DFT results

[HSE06] Pb6Se5 (C2/m), (010) surface, 12.6 Å film (remark: doubtful: this k-mesh is coarse for a metal): E_vac − E_CBM = 3.95 eV
[r²SCAN-L] ordered WS₁.₅Te₀.₅ (Cm, monoclinic), freestanding sheet, 2 layers (remark: doubtful): E_vac − E_CBM = 5.14 eV
[HSE06] ordered Ga₀.₂Al₀.₈Sb (I-4m2, tetragonal), (100)-oriented surface, 6.5 Å film: E_vac − E_CBM = 4.67 eV
[r²SCAN] BaTlSb (P6₃mc, hexagonal), (11-20)-oriented surface, 9.7 Å film: E_vac − E_CBM = 2.53 eV
[HSE06] Rb₂PdO₂ (Cmc2₁, orthorhombic), (010)-oriented surface, 5.6 Å film: E_vac − E_CBM = 0.55 eV
[r²SCAN+D3(BJ)-ATM] sodium tetrahydroaluminate (I4₁/a, tetragonal), (101)-oriented surface, 9.0 Å film: E_vac − E_CBM = 0.72 eV
[HSE06] In₃BAs₂Sb₂ (Cm, monoclinic), (010)-oriented surface, 8.4 Å film: E_vac − E_CBM = 3.82 eV
[PBEsol] Ni₂Ge₃O₈ (C2/m, monoclinic), (110)-oriented surface, 9.8 Å film: E_vac − E_CBM = 5.69 eV